Simulation summary

When tetragonal Ti2NbGe in P4/mmm, tetragonal is calculated with r2SCAN meta-GGA, the unscreened free-carrier plasma energy ħω_p is 4.18 eV, the smallest principal Drude plasma energy ħω_p is 3.59 eV, the first (lowest) plasmon energy is 18.82 eV, the solar-weighted absorptance of an optically thick sample is 41 %, the daylight transmission at 10 nm thickness is 19 % and the width of the hyperbolic region is 0.00 eV.

When cubic Ag2ZnGa in Fm-3m, cubic is calculated with r2SCAN meta-GGA, the n(Ga 4p) per atom summed over filled states is 3.0 and the normalized first moment of the occupied Ga 4p projected density of states about E_F is -3.65 eV.